Calculated properties

Calculations on intermetallic TiAgPtAl in I-4m2, no. 119 with RPA@r2SCAN yield an E_form of -0.59 eV atom⁻¹. Calculations on YTaGe (yttrium tantalum germanide) in P4/nmm, no. 129 with GGA-PBEsol yield an E_form of -0.65 eV atom⁻¹. Calculations on PdPbF6 (palladium lead fluoride) in R-3m, no. 166 with GGA-PBEsol yield an E_form of -1.74 eV atom⁻¹. Calculations on MgCd3O4 in Cmmm (Imma order) with LDA (remark: doubtful: it includes the strain energy of another functional's geometry) yield an E_form of -1.68 eV atom⁻¹. With MS1, we obtain for intermetallic ZrPt2Ga in P42/mmc, no. 131 (remark: doubtful: it includes the strain energy of another functional's geometry) an E_form of -0.85 eV atom⁻¹. With LDA, we obtain for Pb2HfSe4 in I4/mmm (remark: doubtful: it includes the strain energy of another functional's geometry) an E_form of -0.58 eV atom⁻¹. Calculations on HgK2SiTe4 in P4/nbm, no. 125 (P-42m configuration, 100% heteroatomic pairs) with r2SCAN+rVV10 (remark: doubtful: it includes the strain energy of another functional's geometry) yield an E_form of -0.62 eV atom⁻¹. With r²SCAN, we obtain for CaSr2B2Se6 in C2/m, no. 12 an E_form of -1.27 eV atom⁻¹. Calculations on C2H6IBi in Pbca with r2SCAN+D3(BJ)-ATM yield an E_form of -0.19 eV atom⁻¹. Calculations on Tl4F3Br in Pmmm, no. 47 with HSE yield an E_form of -1.46 eV atom⁻¹. With r²SCAN, we obtain for Ga7AlAs2Sb6 in R3m an E_form of -0.27 eV atom⁻¹. With r²SCAN, we obtain for Ca3Ag3BiP2 (calcium silver bismuth phosphide) in P-6, no. 174 an E_form of -0.75 eV atom⁻¹. Calculations on LaLiCdAs2 (lanthanum lithium cadmium arsenide) in P3m1, no. 156 with LDA yield an E_form of -0.92 eV atom⁻¹. With MACE-MPA-0 (machine-learned potential), we obtain for intermetallic HfScIr2 in Pm-3m, no. 221 an E_form of -0.99 eV atom⁻¹. Calculations on Ta2Nb2VN5 (tantalum niobium vanadium nitride) in P-6m2, no. 187 with GGA-PBEsol yield an E_form of -1.34 eV atom⁻¹. With optB88-vdW, we obtain for Y2In2B3N7 in Imm2, no. 44 (remark: doubtful: it includes the strain energy of another functional's geometry) an E_form of -0.57 eV atom⁻¹.